DFT results

We ran the study of a defect (r2SCAN, against HSE06's band edges, with one trapped carrier's self-interaction removed) on a Na interstitial (Na_i) in orthorhombic ordered Ga0.2Al0.8N (space group Cmc2_1) and found that its ΔHf of the defect at EF = E_VBM + Eg/2 in its most favorable growth limit is 4.15 eV and its sodium interstitial defect formation energy relative to the pure element, with the Fermi level at midgap is 4.01 eV.

When a H interstitial (H_i) in tetragonal ordered Hg0.5Cd0.5BeTe2 (space group I-4) is calculated with the study of a defect (r2SCAN+rVV10, against HSE06's band edges), the ΔHf of the defect at EF = E_VBM + Eg/2 in its most favorable growth limit is 2.02 eV.

When a F interstitial (F_i) in monoclinic aluminium antimonate (AlSbO4) (space group P2/c) is calculated with the study of a defect (r2SCAN, against HSE06's band edges), the ΔHf of the defect at EF = E_VBM + Eg/2 in its most favorable growth limit is 4.96 eV and the fluorine interstitial defect formation energy relative to the pure element, with the Fermi level at midgap is 2.18 eV.

When a H interstitial (H_i) in monoclinic Ga3Al4SbAs6 (space group C2) is calculated with the study of a defect (r2SCAN, against HSE06's band edges), the ΔHf of the defect at EF = E_VBM + Eg/2 in its most favorable growth limit is 1.65 eV.

We ran the study of a defect (r2SCAN, against HSE06's band edges) on a H interstitial (H_i) in trigonal Y6O6(CN2)2Te (space group P-3m1) and found that its ΔHf of the defect at EF = E_VBM + Eg/2 in its most favorable growth limit is 0.31 eV.

We ran the study of a defect (r2SCAN, against HSE06's band edges) on P incorporated on the S sublattice (P_S) in tetragonal Ag2BeSiS4 (space group I-4) and found that its ΔHf of the defect at EF = E_VBM + Eg/2 in its most favorable growth limit is 1.14 eV.

When interstitial H in La2Se3 (space group Pnma) is calculated with the study of a defect (r2SCAN, against HSE06's band edges), the ΔHf of the defect at EF = E_VBM + Eg/2 in its most favorable growth limit is 1.11 eV.

When interstitial H in LiCuZnTe2 (space group Cm) is calculated with the study of a defect (r2SCAN, against HSE06's band edges), the ΔHf of the defect at EF = E_VBM + Eg/2 in its most favorable growth limit is 1.37 eV.